Calculated properties

crystal; system; theory; remark; Bader charge on the attacked Ge atom [e]; Bader charge of the leaving selenium [e]
GeSe2 (amorphous); reaction Ge-Se + HCl → Ge-Cl + H-Se of one molecule with one Ge-Se bond, state: before adding the molecule, site: one bond picked for low E_TS, r = 2.44 Å, attacked Ge coordination: 2 Se, leaving Se coordination: 2 Ge at 94° to the bond; r²SCAN+rVV10; a learned potential made the glass; 0.70; -0.53